Computed values

Formula & Symmetry & Theory & a-axis lattice constant [Å] & b-axis lattice constant [Å] & c-axis lattice parameter [Å] \\
\hline
KCaCrO3 & Cmce & PBE+U & 5.603 & 11.07 & 11.91 \\